Simulation summary

| Crystal | Space group | Case | Functional | Remark | Result |
|---|---|---|---|---|---|
| breaking of the Si-N bond by F⁻(aq) in silicon nitride modeled as the cluster Si(NH2)2F-NHSiH3 | - | explicit solvation by 4 further H2O, 1 mol dm⁻³ etchant, by an associative mechanism | ωB97M-V/C-PCM//B3LYP-D4 | this method missed its lab check; the change with temperature is unreliable; probably overstates the barrier, as another protonated group would leave first; ωB97M-V's Si-N barriers are far below those from measured etch rates | decadic logarithm of the Eyring–Polanyi rate per bond in s⁻¹ at 80 °C with etchant at 1 mol dm⁻³ 1.1 |
| wurtzite AlN with 8.33% B and 8.33% La on the cation sublattice | - | no applied stress, one SQS realization with cell contents Al40B4La4N48 | r2SCAN+rVV10 | - | mean Z*⊥(Al), perpendicular to c 2.60 e; mean Z*zz of Al (z ∥ c) 2.76 e; mean Z*⊥(B), perpendicular to c 2.15 e; mean Z*zz of B (z ∥ c) 2.51 e; mean Z*⊥(La), perpendicular to c 3.83 e; mean Z*zz of La (z ∥ c) 3.76 e |
| amorphous SiO2 with 4.1 OH per nm² | - | reaction [C4H9O3P]H* + HfCl4 → [C4H9O3P]HfCl3* + HCl at a full inhibitor layer of butylphosphonic acid (bound by BuPO3H2 + OH* → PC4H10O3* + H2O; 3.4 per nm²), 1.45 nm² cell | rev-vdW-DF2//r2SCAN+rVV10 | not checked against measurements; a chelated product may be lower; one patch of a glass that a learned potential made; the separated products may be too high; the slab has a lower form | E(separated products) − E(separated reactants) -0.63 eV |
| InGaZnO4 (amorphous, quench rate = 3 K/ps) | - | O atom (bonded to 1 In, 1 Ga and 2 Zn; 3.71 Å from the defect) at an O vacancy holding one H (charge -1; as H on metal; the missing O was bonded to 1 In, 1 Ga and 2 Zn; nearest metals Zn at 1.6 Å, Zn at 1.9 Å, Ga at 2.2 Å, In at 2.6 Å and Ga at 3.0 Å) | r²SCAN | not checked against measurements; a learned potential made the glass; metals trap two of the electrons, and in HSE06 such forms are almost never as stable as charge +1; without the cell's charged background, about 0.2 eV higher per unit of positive charge; with the core hole its sign may differ | initial-state O 1s core-level binding energy shift relative to the O average in the defect-free film 0.25 eV; O 1s binding energy shift in the initial-state approximation, relative to the same atom without the defect -0.13 eV |
| the gas-phase ion-pair formation e⁻ + InCl2(NSi2H6) → InCl2⁻ + NSi2H6⁺ (rearranged) + e⁻ | - | - | PBE0-D3(BJ)//ωB97X-D3(BJ) | not checked against measurements | thermochemical threshold Eth(0 K) 5.70 eV |
| amorphous multicomponent oxide with In, Ga and Zn cations in a mole ratio of 5:1:3 | - | O atom (bonded to 3 In; 2.69 Å from the defect) at an O vacancy (charge 0; the missing O was bonded to 4 In; nearest metals In at 1.8 Å, In at 2.2 Å, In at 2.3 Å, In at 2.5 Å and In at 3.7 Å) | HSE06 on r2SCAN geometries | such values missed their lab check; a learned potential made the glass | ¹⁷O C_Q 5.62 MHz |
| Pca2₁ HfO2 with 3.12% Sc on cation sites and 1.56% F on anion sites | - | zero stress, single Hf31ScO63F SQS, homogeneous polarization switching via the tetragonal phase | LDA | the same calculation in r2SCAN+rVV10 missed its lab check; real films switch at far lower fields | homogeneous-switching coercive field from the path's steepest slope, forward 19.4 MV/cm; theoretical intrinsic coercivity from the steepest slope of the polarization-reversal path, backward 18.6 MV/cm |
| a 3-layer stack of WSi2N4 in AbBcBbA BcCaCcB CbBaBbC stacking | - | sites lettered from the bottom, anions in capitals | optB86b-vdW | not checked against measurements | vacuum-aligned VBM (upper-side vacuum) -5.164 eV; conduction band minimum relative to the top vacuum level -3.234 eV |
| bare Ir(111) surface | - | C atom (bonded to 3 H and O) of intact adsorbed SiMe3(OMe), adsorbed at an areal density of 0.98/nm² | r2SCAN ΔSCF on r2SCAN+rVV10 geometries | not checked against measurements | core-level C 1s binding-energy shift (relative to C bonded to 3 H and O in gaseous SiMe3(OMe), after adding the adsorbate-free surface's work function) -0.96 eV; initial-state part of the C 1s shift (relative to C bonded to 3 H and O in gaseous SiMe3(OMe), after adding the adsorbate-free surface's work function) 1.53 eV; final-state (screening) part of the C 1s shift (relative to C bonded to 3 H and O in gaseous SiMe3(OMe), after adding the adsorbate-free surface's work function) -2.49 eV |
| alpha-ThSi2-type lanthanum disilicide | - | - | r²SCAN | not checked against measurements | open-sheet share of the Fermi surface area 94 %; closed hole pockets, proportion of FS area 4 %; contribution of closed electron sheets to the total Fermi surface area 2 % |
| amorphous Si3N4 with 4.3×10¹⁴ cm⁻² NH2 and 4.3×10¹⁴ cm⁻² NH | - | reaction [C2F3O2]* + Ru(EtCp)2 → EtCp* + [C2F3O2]Ru(EtCp) (Ru(EtCp)2 = bis(ethylcyclopentadienyl)ruthenium) at a full inhibitor layer of CF3COOH (bound by CF3COOH + NH2* → C2O2F3* + NH3; 3.4 per nm²), less one molecule per cell,, 1.16 nm² surface unit cell, gas-phase pressure of 10 Pa | transition-state theory on HSE06-D3(BJ)//r2SCAN+rVV10 | not checked against measurements; from a constrained structure, not a true saddle; its edge-sharing tetrahedra may be unusually reactive; one patch of a glass that a learned potential made; the slab has a lower form; with estimated vibrations | base-10 logarithm of the unimolecular rate constant from the adsorbed state in s⁻¹ at 250 °C -37.8 |
| amorphous phase of HfSiO4 | - | reaction Hf-O + H2 → Hf-H + H-O of one molecule with one Hf-O bond, one typical site: 2.07 Å bond, attacked Hf with 6 O neighbors, leaving O with 1 Si and 2 Hf neighbors, angles to the bond 100° and 141° | r2SCAN+rVV10 | this method missed its lab check on reaction energies; a learned potential made the glass; other bonds change too; the search is unsure in glasses with a metal; the attacked bond doesn't fully break | change in Gibbs free energy on reaction at 1 bar per gaseous species and 25 °C 1.96 eV; change in Gibbs free energy on reaction at 1 bar per gaseous species and 400 °C 2.47 eV; change in Gibbs free energy on reaction at 1 bar per gaseous species and 900 °C 3.16 eV |
| bare Cu(111) surface | - | surface Cu atom (bonded to 9 Cu, and to S of the adsorbate; 0.1 Å above the adsorbate-free surface's top heavy atom) beside intact adsorbed thiophene, adsorbed at an areal density of 1.14/nm² | r2SCAN+rVV10 | - | shortest Cu–Cu bond length 2.51 angstrom; longest Cu–Cu bond length 2.58 angstrom; d(Cu–S_ads) 2.42 angstrom |
| gas-phase reaction Cu(P(CH3)3)Cp → Cu(P(CH3)3) + Cp | - | - | r2SCAN-D4//PBE0-D3(BJ) | not checked against measurements | reaction enthalpy at 298 K 358.2 kJ/mol |
| the aqueous conversion of [Ta(SO3)(OH)3(H2O)] (distorted octahedral, singlet, ligand bound by 2 O) to [Ta(HSO3)(OH)4(H2O)] (octahedral, singlet, ligand bound by 1 O, protonated at O) | - | balanced by liquid water; ligand, in any protonation state: sulfite | LC-ωPBE-D3(BJ)/SMD//B3LYP-D4 with no outer waters | not checked against measurements | standard free energy change ΔG° at 25 °C 19.9 kJ/mol |
| adsorbate-free Si(100)-p(2×2), buckled dimers | - | etch step CHF3(g) → CHF2 (on 1 Si) + F (on 1 Si) (CHF3 breaking its C-F bond), in-plane supercell area: 1.18 nm2 | transition-state theory on RPBE//r2SCAN+rVV10 | not checked against measurements | base-10 logarithm of the forward rate per unoccupied site in s⁻¹, from the gas at 1 Torr, 25 °C -13.7; base-10 logarithm of the forward rate per unoccupied site in s⁻¹, from the gas at 1 Torr, 250 °C -7.0; base-10 logarithm of the forward rate per unoccupied site in s⁻¹, from the gas at 1 Torr, 600 °C -3.2 |
| ring-closed C(C(CH)(CH3))CHCHC(CH3)CHCH adsorbed on ruthenium (10-11) | - | - | rev-vdW-DF2 | - | q_Bader(ads) -0.73 e; Δφ on adsorption at 1.59 nm² per adsorbate -0.78 eV; ω_max of the adsorbate (harmonic) 3047 cm-1 |
| reaction Al(CH3)(Cp)* → Al(CH3)* + (Cp)* on Al/Ni-terminated NiAl(110) | - | - | RPBE//rev-vdW-DF2 | the saddle is mainly another motion than the bond's breaking | forward activation barrier from the adsorbed reactant 0.44 eV |
| cubic MgO (magnesium oxide) | Fm-3m, no. 225 | substitutional Ni impurity at the Mg site | r²SCAN | - | N_unpaired (q = +2) 0.0; N_unpaired (q = +1) 1; N_unpaired (q = 0) 2; N_unpaired (q = -1) 1; Ni site-projected magnetic moment inside the PAW augmentation sphere, defect charge +1 0.89 μB; Ni site-projected magnetic moment inside the PAW augmentation sphere, defect charge 0 1.64 μB |
| amorphous In2O3 | - | O atom (neighbours In at 2.08 Å (which has 5 O), In at 2.15 Å (6 O), In at 2.15 Å (6 O); 3.3 Å from the defect) at an O vacancy holding one H (charge +1; as H on metal; the missing O was bonded to 3 In; nearest metals In at 2.3 Å, In at 2.7 Å, In at 2.8 Å, In at 2.8 Å and In at 3.6 Å) | HSE06 on r2SCAN geometries | such values missed their lab check; a learned potential made the glass | ¹⁷O C_Q 5.87 MHz; quadrupole asymmetry parameter η 0.35 |
| Si(nPr)Cl3 adsorbed on TiN(111), with a full layer of NH in the places of the next N | - | molecular adsorption, coverage 1.08 nm⁻² | r2SCAN+rVV10 | an idealized termination | total Bader charge summed over the adsorbate atoms, net of nuclear charge -0.01 e; adsorption-induced work function change 0.31 eV |
| 4H-SiC | P63mc | Cl on C's site, 4H polytype, charge +2, spin 1/2, on the hexagonal site of C, about Cs symmetry, nucleus: Cl with 4 Si at 2.26 to 2.50 Å, part of the defect, 2.5 Å from the atom with the most spin | PBEsol on HSE06 geometries | the isotropic part lacks core polarization; in a test radical the isotropic part was over 25% off the all-electron value | ³⁵Cl isotropic hyperfine coupling constant 79.3 MHz; anisotropic HFCC b for ³⁵Cl (A∥ = a_iso + 2b) 1.75 MHz |
| Rh substituting for Ta in amorphous Cu50Ta50 | - | sample mean, one value per site | r²SCAN | a learned potential made the glass | net Bader charge of Rh -1.08 e; Bader region volume of the Rh atom 18.5 Å^3; m_Rh 0.0 μB; nearest-neighbor distance of Rh 2.51 angstrom |
| HF adsorbed on bare amorphous Al2O3 | - | coverage 0.90 per nm², reacted: split into F (on Al) and H (on O), 1 F-H bond opened | RPBE-D3//r2SCAN+rVV10 | not checked against measurements; one small patch, and a learned potential made the glass; other products may be lower | reactive adsorption energy from the gas (negative if exothermic) -2.26 eV |
| gas-phase reaction AlH2(iPr) → AlH2 + iPr | - | - | r2SCAN-D4//PBE0-D3(BJ) | not checked against measurements | BDE_298 265.5 kJ/mol |
| pair of neutral Ba and La atoms in vacuum | - | spin-polarized (unrestricted), lowest state found | scalar-relativistic r2SCAN | - | ⟨S²⟩ at 1.4 Å 8.76; ⟨S²⟩ at 1.5 Å 8.76; ⟨S²⟩ at 1.6 Å 8.76; ⟨S²⟩ at 1.8 Å 3.76; ⟨S²⟩ at 2 Å 3.76; ⟨S²⟩ at 2.2 Å 3.77 |
| the gas-phase reaction MoO2Br2 + Si(NH2)4 → MoO(OSi(NH2)3)(NH2)Br2 | - | second reactant: a molecular model of an amino group; surface modeled: silicon nitride | PBE0-D3(BJ)//ωB97X-D3(BJ) (ωB97X-V for some structures) | not checked against measurements; another of the model's groups binds in the highest saddle, which may lie too low | ΔH‡ (298 K, singlet path, vs. separated reactants) -15.1 kJ/mol |
| perovskite modification of SrTiO3 | - | (001) film clamped to the lattice of SrIrO3, space group Ima2 | r2SCAN+rVV10 | not checked against measurements | relative contribution of O orbitals to the VB edge 0.98; Ti character of the CBM 0.93 |
| clean monoclinic HfO2(-111) surface | - | N atom (in C2H6N; bonded to 2 C, and to 2 Hf of the surface) of the adsorbed product of the step SiMe3(NMe2) → SiMe3* + NMe2*, adsorbed at an areal density of 0.76/nm² | r2SCAN ΔSCF on r2SCAN+rVV10 geometries | its lab check passed, but had no case like this; the product may have lower forms | N 1s core-electron binding energy (CEBE) from the adsorbate-free substrate's vacuum level on a scale anchored to one measured line 402.87 eV |
| molybdenum interstitial in amorphous Si2N2O | - | charge q = +1, average of all cells | PBEsol on r2SCAN geometries | not checked against measurements; a learned potential made the glass; the guest binds to a flaw of the glass in some cells; an electronic state is unsure | diffusion barrier for 10 Å of travel starting at the global-minimum site 3.19 eV |
| an isolated pair of neutral O and Cu atoms | - | lowest electronic state found, positive if the Cu end is positive | scalar-relativistic r2SCAN | - | permanent dipole moment (PDM) at R = 0.9 Å 0.12 D; permanent dipole moment (PDM) at R = 1 Å 0.87 D; permanent dipole moment (PDM) at R = 1.1 Å 0.99 D; permanent dipole moment (PDM) at R = 1.2 Å 1.93 D; permanent dipole moment (PDM) at R = 1.3 Å 2.69 D; permanent dipole moment (PDM) at R = 1.4 Å 3.27 D |
| CH3CO(ads) → CH3(ads) + CO(ads) on Ni(111) | - | - | optB88-vdW//rev-vdW-DF2 | the same calculation in rev-vdW-DF2 missed its lab check | forward activation barrier from the adsorbed reactant 1.01 eV |